At the DFT (PBE) level, SnSiGeC (Imm2) (remark: doubtful: the cell and its end members may not have kept one structure) shows a formation energy referenced to the Imm2 phases of SnSiGe₂ and SnSiC₂ of -17.59 meV/atom.